r2SCAN meta-GGA predicts that the (010) surface of Cu6PdO8 [Immm] has a surface energy of 1.0 J/m2.
r2SCAN meta-GGA predicts that the PbB2O4 (0 0 1) surface [P2/c] has a surface energy of 0.2 J/m2.
r2SCAN meta-GGA predicts that the (001) surface of Tl8HfMo6O24 [C2/m] has a surface energy of 0.1 J/m2.
r2SCAN meta-GGA predicts that the NiMgLa4 (2 1 1) surface [F-43m] (spin polarization neglected) has a surface energy of 0.9 J/m2.
r2SCAN meta-GGA predicts that the LiGdAg2Ir2S6O24 (1 1 0) surface [Cc] (remark: may be polar) has a surface energy of 0.7 J/m2.
r2SCAN meta-GGA gives the Ni2Hf3Si3 (1 3 1) surface [Cmcm] (spin polarization neglected) a surface energy of 2.1 J/m2.
r2SCAN+rVV10 predicts that the InLa4RbTe4 (0001) surface [P-3m1] has a surface energy of 0.2 J/m2.
r2SCAN meta-GGA gives the (111) surface of ZnAl2Se4 [Fd-3m] (remark: may be polar) a surface energy of 0.9 J/m2.
r2SCAN+rVV10 predicts that the Tl2CS3 (2 0 1) surface [Cmcm] (remark: perhaps lowered by a distortion) has a surface energy of 0.2 J/m2.
r2SCAN+rVV10 gives the (211) surface of ZnGa2GeAs4 [I-42m] a surface energy of 0.9 J/m2.
r2SCAN meta-GGA predicts that the RuCo2ScB2 (1 0 0) surface [Cmmm] has a surface energy of 2.5 J/m2.
r2SCAN meta-GGA gives the (111) surface of SrNd2Ga2O7 [Cmcm] a surface energy of 1.3 J/m2.
r2SCAN meta-GGA predicts that the Mo2W2Ta (1 1 2) surface [I4/mmm] has a surface energy of 3.5 J/m2.
r2SCAN meta-GGA gives the GaAc3O (1 1 0) surface [Pm-3m] a surface energy of 0.7 J/m2.
r2SCAN+rVV10 gives the Bi2PdRh (10-10) surface [P-3m1] a surface energy of 0.9 J/m2.
r2SCAN meta-GGA gives the PtMg (1 1 0) surface [P4/mmm] a surface energy of 1.6 J/m2.